Simulation summary

Ag (elemental silver) in Fm3̄m, #225, freestanding 0.71-nm-thick (111)-oriented thin film, 3 atomic layers, with 6.9 O atoms/nm² adsorbed in an ordered layer on the top face
functional: r2SCAN
remark: not checked against measurements; magnetic here, unlike the bulk, perhaps spuriously
adsorption energy per O atom relative to ½ O₂ (negative = bound, no ZPE): -0.06 eV